Si(100)-(2×1):H,OH with one of each on every dimer and all OH along the same edge of the row, Ga atom (bonded to 3 C, and to O of the surface) of intact adsorbed GaEt3, coverage = 0.85/nm2
functional: r2SCAN+rVV10
minimum Ga–C bond length: 1.98 angstrom
longest Ga–C bond length: 2.00 angstrom
bond length between adsorbate Ga and surface O: 2.16 angstrom
vertical distance above the highest heavy atom of the adsorbate-free surface: 1.7 angstrom